DFT-PBE gives RuCuBaAs2 (I-4m2, tetragonal) a ΔE_f of -0.49 eV/atom.
DFT-PBE predicts that Al3N2P (P3m1, trigonal) has a ΔE_f of -0.80 eV/atom.
DFT-PBEsol predicts that caesium hexafluorogermanate (Fm-3m, cubic) has a ΔE_f of -2.81 eV/atom.
PET-MAD-S 1.6 (machine-learned potential) predicts that Tl2As2TiS6 (P-3, trigonal) has a ΔE_f of -0.69 eV/atom.
MACE-MPA-0 (machine-learned potential) gives TaMg2Sb3O12 (Cmm2, orthorhombic) a ΔE_f of -2.20 eV/atom.
DFT-PBE gives Ti4CN2 (I4/mmm, tetragonal) a ΔE_f of -1.32 eV/atom.
DFT-PBE gives Mn2MoTi (Fm-3m, cubic) a ΔE_f of -0.22 eV/atom.
MACE-MPA-0 (machine-learned potential) predicts that HgNd2SiO6 (P4/mmm, tetragonal) has a ΔE_f of -2.18 eV/atom.
PET-OMat-S (machine-learned potential) predicts that ordered Zr0.5Ti0.5Cu (P4mm, tetragonal) has a ΔE_f of -0.09 eV/atom.
DFT-r2SCAN gives NbWCN (R3m, rhombohedral) (remark: doubtful: it includes the strain energy of another functional's geometry) a ΔE_f of -0.44 eV/atom.
DFT (LDA) predicts that SnZnO2 (P4mm, tetragonal) (remark: doubtful: it includes the strain energy of another functional's geometry) has a ΔE_f of -1.23 eV/atom.
DFT (LDA) predicts that Al2Ti3HfC2 (P3m1, trigonal) (remark: doubtful: it includes the strain energy of another functional's geometry) has a ΔE_f of -0.76 eV/atom.
rev-vdW-DF2 gives BiGe2InTe5 (P3m1, trigonal) a ΔE_f of -0.17 eV/atom.
PET-OMAD-S (machine-learned potential) gives Al3YN4 (Pm-3m, cubic) a ΔE_f of -1.08 eV/atom.
SevenNet-l3i5+D3(BJ) (machine-learned potential) predicts that Cu2InGaO4 (P-6m2) has a ΔE_f of -1.20 eV/atom.
DFT-PBE gives HfZr2NbO8 (Pmm2) (remark: doubtful: it includes the strain energy of another functional's geometry) a ΔE_f of -3.15 eV/atom.